DFT results

Compound, System, Method, Remark, Hydrogen-bond length from H to C or N [Å]
β-Si3N4(0001) surface terminated with 6.0 NH2 and 6.0 NH per nm², "band of the antisymmetric N-H stretch of weakly hydrogen-bonded NH2 bonded to Si (one mode per cell) at the reacting site after the step N-H* + SiMe3Cl → N-SiMe3* + HCl, cell covering 1.5 square nanometres", r²SCAN+rVV10, the product may have lower forms, 2.44